DFT results

Zn5S4Te [I-4], (100) surface, 4.3 Å film | HISS | ionization potential (IP): 6.6 eV